We ran r2SCAN+rVV10 on Fd-3m Ti2C(100) on P4/nmm CaHCl(001) and found that its shortest distance across is 2.66 Å and its interface dipole is 0.73 eV.

When P6/mmm tantalum diboride (10-12) on I-42d cadmium germanium arsenide (101) is calculated with r2SCAN+rVV10, the shortest distance across is 2.33 Å and the interface dipole is -0.45 eV.